First-principles data

Formula & Space group & Case & experimental value & Theory & Remark & Largest on-site spin moment [μ_B] \\
\hline
orthorhombic CuGeO$_{3}$ & Pmma, no. 51 & - & - & r2SCAN & not the ground state & 0.712 \\
Zn2MnPN4 & Fmm2 & - & - & r2SCAN+rVV10 & - & 3.451 \\
Gd$_{12}$AsO$_{17}$ & P31m, no. 157 & - & - & MS1 & - & 6.828 \\
Rb$_{2}$NiBr$_{5}$ & I4mm, no. 107 & (100) surface plane, thickness t = 7.4 Å & - & r2SCAN & - & 0.903 \\
double perovskite Ba$_{2}$CdO$_{6}$W & - & Li-for-Cd substitution (Li$_{\mathrm{Cd}}$), sublattice concentration 1/4 & - & r2SCAN & - & 0.048 \\
GdO$_{2}$ & C2/m, no. 12 & (010) surface plane, thickness t = 7.8 Å & - & HISS & - & 6.912 \\
Sr2PbO4-type Mn$_{2}$GeO$_{4}$ & - & (010) surface plane, thickness t = 9.3 Å & - & HSE06 & not the ground state; doubtful: the result may have an error that comes from the set-up or the analysis & 4.383 \\
Ba$_{2}$TbNbO$_{6}$ & I4/m, no. 87 & - & - & HSE06 & - & 5.890 \\
RbNiC2N2Cl & I4/mmm & - & - & PBEsol+U & - & 1.770 \\
CrCu8 & I4/mmm & (110) surface, 10.8 Å film & - & HSE06 & doubtful: the result may have an error that comes from the set-up or the analysis & 3.770 \\
Mn$_{3}$FeS$_{6}$ & R$\bar{3}$, no. 148 & - & - & HSE06 & - & 4.255 \\
ordered Ba$_{0.5}$Sr$_{0.25}$Ca$_{0.25}$S & P2/m, no. 10 & As on the S site (As$_\text{S}$) (next to 3 Ba, 1 Ca and 2 Sr), sublattice concentration 1/16 & - & BEEF-vdW & doubtful: differences from other cells or methods may come from unequal k-meshes, smearings or other settings & 0.319 \\
NbMoTi$_{2}$O$_{8}$ & C222, no. 21 & - & - & HSE06 & - & 2.426 \\
KVCl6 & F-43m & neutral K vacancy, 32-atom cell & - & PBEsol & - & 0.047 \\
NiO & I4/mmm, no. 139 & - & NiO (Fm-3m): ordered moment = 1.9 μB (for Ni) & SCAN+rVV10 & - & 1.705 \\
Rb$_{2}$MnBr$_{4}$ & I4/mmm, no. 139 & - & - & vdW-DF-C09 & - & 4.364 \\